gas-phase dissociation SiMe(SH) → SiMe + SH by B2GP-PLYP-D3(BJ)//ωB97X-D3(BJ) (remark: not checked against measurements) → bond dissociation energy at 0 K 3.75 eV
reaction SeO₂Cl₂(g) → SeO₂Cl(g) + Cl(g) by B2GP-PLYP-D3(BJ)//ωB97X-D3(BJ) (remark: not checked against measurements) → bond dissociation energy at 0 K 1.94 eV
the gas-phase dissociation As(CF3)3 → As(CF3)2 + CF3 by B2GP-PLYP-D3(BJ)//ωB97X-D3(BJ) (remark: not checked against measurements) → bond dissociation energy at 0 K 2.52 eV
the gas-phase dissociation BrF4 → BrF3 + F by r2SCAN-D4//ωB97X-D3(BJ) (remark: not checked against measurements) → bond dissociation energy at 0 K 1.61 eV
gas-phase dissociation IrCp(chd) → Ir(chd) + Cp, chd: 1,3-cyclohexadiene by PBE0-D3(BJ)//ωB97X-D3(BJ) (remark: not checked against measurements) → bond dissociation energy at 0 K 5.45 eV
the gas-phase dissociation InCl2 → InCl + Cl by PBE0-D3(BJ)//ωB97X-D3(BJ) (remark: not checked against measurements) → bond dissociation energy at 0 K 1.92 eV
gas-phase dissociation HfBr(NMe2) → HfBr + NMe2 by ωB97M-V//ωB97X-D3(BJ) (remark: not checked against measurements; the spin-orbit correction may lower a closed shell slightly too much) → bond dissociation energy at 0 K 4.06 eV
reaction MoCl₅(AsH₃)(g) → MoCl₄(AsH₃)(g) + Cl(g) by PBE0-D3(BJ)//ωB97X-D3(BJ) (remark: not checked against measurements) → bond dissociation energy at 0 K 1.81 eV